DFT results

Task: estimate the DFT (PBEsol) result for ZrW2Cr2MoN6 (P312) (remark: doubtful: the cell and its end members may not have kept one structure).
Answer: ΔE_mix vs. P312 ZrW2Mo3N6 and P312 ZrW2Cr3N6 19.28 meV atom⁻¹